Calculated properties

compound, space group, case, method, remark, result
LaPdGeP (100) surface, "P4/nmm, #129", thickness t = 8.3 Å, hybrid DFT (HSE06), doubtful: it includes the strain energy of another functional's geometry, surface energy γ 1.13 J m-2
cubic Nb3Sn, -, "Hf atom occupying a Nb lattice site, site fraction 1/24", r2SCAN+D3(BJ)-ATM+SOC, -, electronic density of states near the Fermi level (within about 0.4 eV) 1.081 states/eV per atom
Sr2RuRhO6, "R-3, #148", "neutral H interstitial defect, simulation box of 30 atoms", r2SCAN50, -, net magnetic moment of the simulation cell (spin only) 8 Bohr magnetons; highest spin magnetic moment among all atomic sites 2.323 Bohr magnetons
Ba5V5O14, "P-3m1, #164", -, AM05, -, electronic density of states near the Fermi level (within about 0.4 eV) 0.380 states/eV per atom; spin polarization around the Fermi energy 40.96 %; highest spin magnetic moment among all atomic sites 1.716 Bohr magnetons
InMnTiS3, Cmcm, "neutral In interstitial, 36-atom cell", hybrid DFT (HSE06), "not the ground state; doubtful: the cells may be in different spin or electronic states, so their differences needn't come from the stated change", net magnetic moment of the simulation cell (spin only) 12.97 Bohr magnetons
Co2MgSi, "Immm, #71", -, hybrid DFT (HSE06), -, atomic volume 11.1 A^3/atom
Ca2Pd6Ga, C2/m, "Cu substituting for Pd (11-fold site), 1 in 24", DFT (r2SCAN), -, energy of substitution 0.49 eV
Ca2MgZn3, R-3m, "Cd substituting for Zn, 1 in 12", DFT (r2SCAN), -, cell length a 5.716 Å; unit cell dimension c 13.87 Å; average nearest-neighbor distance at the 6-coordinate dopant site 2.923 Å; change in cell volume per atom 1.584 %
NpFe2Si2, I4/mmm, "(100) surface, 3.9 Å film", DFT (LDA), -, work function Φ 4.52 eV
VSe2, "P-6m2, #187", "nanosheet, 3-layer stack", r2SCAN+D3(BJ), -, calculated bandgap 0.24 eV
AgCl, P42/mnm, "(100) surface, 7.1 Å film", PBEsol+D3(BJ), doubtful: it includes the strain energy of another functional's geometry, surface energy γ 0.19 J m-2
Cs2KZrOF5, "I4mm, #107", "neutral F vacancy (6-fold site), simulation box of 30 atoms", DFT (r2SCAN), -, highest spin magnetic moment among all atomic sites 0.055 Bohr magnetons